{"compound": "TaTi2C2Si", "space_group": "P-3m1", "method": "WC", "DOS near E_F (about ±0.4 eV) [states/eV per atom]": 0.284}
{"compound": "TeSe2", "space_group": "C2", "system": "freestanding sheet, 5 layers thick", "method": "HSE06+D3", "m_e* [m_0]": 0.54}
{"compound": "Cd2SnSe4", "space_group": "I-4", "system": "Cr_Sn, substituted fraction x = 1/5", "method": "LDA+U", "total spin moment per cell [Bohr magnetons]": 2, "largest single-site spin moment (m_max) [Bohr magnetons]": 2.784}
{"compound": "Ba2AuN2 (010)", "space_group": "C2/c", "system": "8.5 Å thick layer", "method": "HSE06", "remark": "doubtful: this k-mesh is coarse for a metal", "EA [eV]": 1.63}
{"compound": "Sc3Pd2Al2Ga2", "space_group": "Pm", "method": "LDA", "remark": "doubtful: it includes the strain energy of another functional's geometry", "E_f [eV atom⁻¹]": -0.83}
{"compound": "Rb2HgGeSe4", "space_group": "I-4", "method": "r2SCAN+SOC", "m_e* [m_0]": 0.34}
{"compound": "KAg2SbSe4", "space_group": "I-42m", "system": "neutral Ag vacancy, 32-atom cell", "method": "HSE06", "remark": "doubtful: a missing or small moment may come from starting with too little spin, or none", "calculated highest occupied to lowest unoccupied eigenvalue gap [eV]": 0.000}
{"compound": "ordered PtS0.25Se1.25Te0.5", "space_group": "P3m1", "system": "Cl_Se (site 1 of 5), substituted fraction x = 1/15", "method": "r2SCAN+rVV10", "DOS near E_F (about ±0.4 eV) [states/eV per atom]": 0.310}
{"compound": "VCl2I", "space_group": "Amm2", "system": "Hf_V, substituted fraction x = 1/8", "method": "r2SCAN+D3(BJ)", "lattice constant a [angstrom]": 6.135, "b [angstrom]": 12.04, "c-axis length [angstrom]": 6.444, "doped-site bond distance d_avg, averaged over the 4 nearest neighbours [angstrom]": 2.453, "atomic volume change ΔΩ/Ω_0 [%]": 2.583}
{"compound": "In7NAs6", "space_group": "R3m", "system": "Va_In^{0} (site 2 of 7), 42-atom supercell", "method": "r2SCAN+D3(BJ)", "remark": "doubtful: the moment doesn't fit the electron count, so bands are partly filled on this k-mesh", "total spin moment per cell [Bohr magnetons]": 2.75, "largest single-site spin moment (m_max) [Bohr magnetons]": 0.709}
{"compound": "CmO2 (110)", "space_group": "Fm-3m", "system": "9.5 Å thick layer", "method": "r2SCAN", "remark": "doubtful", "work function [eV]": 4.50}
{"compound": "MnPbTeO6", "space_group": "P312", "system": "(11-20) surface, 5.1 Å film", "method": "PBEsol", "remark": "not the ground state; doubtful: the result may have an error that comes from the set-up or the analysis", "largest single-site spin moment (m_max) [Bohr magnetons]": 2.194}
{"compound": "LiVTiSe4 (010)", "space_group": "Cm", "system": "3.5 Å thick layer", "method": "LDA", "DOS near E_F (about ±0.2 eV) [states/eV per atom]": 0.588, "spin polarisation near the Fermi level [%]": 99.82, "largest single-site spin moment (m_max) [Bohr magnetons]": 1.246}
{"compound": "Pt2CuZn", "space_group": "I4/mmm", "system": "Zn_Pt^{0}, 32-atom supercell", "method": "PBEsol", "DOS near E_F (about ±0.4 eV) [states/eV per atom]": 0.380}
{"compound": "Ra2Si", "space_group": "Fm-3m", "method": "PBEsol", "average volume per atom [Å³ per atom]": 43.2}
{"compound": "KScS2", "space_group": "R-3m", "system": "N_S, 12.5% N doping", "method": "LDA", "calculated width of the largest electronic gap close to E_F [eV]": 1.580, "calculated highest occupied to lowest unoccupied eigenvalue gap [eV]": 0.000}
{"compound": "Hg4Zn2Se3Te3", "space_group": "Pm", "method": "optB88-vdW", "calculated highest occupied to lowest unoccupied eigenvalue gap [eV]": 0.000}
{"compound": "Ta3W3C2N4", "space_group": "P3m1", "system": "O_N (site 3 of 4), substituted fraction x = 1/16", "method": "r2SCAN", "substitution energy [eV]": 0.12}
{"compound": "Sr3Rh2Zn", "space_group": "R-3c", "system": "La_Sr, substituted fraction x = 1/12", "method": "r2SCAN", "DOS near E_F (about ±0.4 eV) [states/eV per atom]": 0.442}
{"compound": "cubic Laves phase ZrFe2", "system": "Va_Zr^{0}, 24-atom supercell", "method": "r2SCAN", "DOS near E_F (about ±0.4 eV) [states/eV per atom]": 0.639, "spin polarisation near the Fermi level [%]": -31.51, "total spin moment per cell [Bohr magnetons]": 27.58, "largest single-site spin moment (m_max) [Bohr magnetons]": 2.510}
{"compound": "W2TiSiC4", "space_group": "P3m1", "method": "PET-MAD-S 1.6 (machine-learned potential)", "E_f [eV atom⁻¹]": 0.10}
{"compound": "Sc2NiAg", "space_group": "P4/mmm", "method": "HSE06", "DOS near E_F (about ±0.2 eV) [states/eV per atom]": 0.582, "mean Fermi speed [10⁵ m/s]": 6.207}
{"compound": "Mo8P5", "space_group": "Pm", "method": "r2SCAN+SOC", "DOS near E_F (about ±0.4 eV) [states/eV per atom]": 0.528}
{"compound": "AgInTe2", "space_group": "I-42d", "system": "Zn substituting for In, 1 in 8", "method": "HSE06", "calculated width of the largest electronic gap close to E_F [eV]": 0.997, "calculated highest occupied to lowest unoccupied eigenvalue gap [eV]": 0.000, "expt.": "undoped AgInTe2 (chalcopyrite, I-42d): band gap = 0.96 eV"}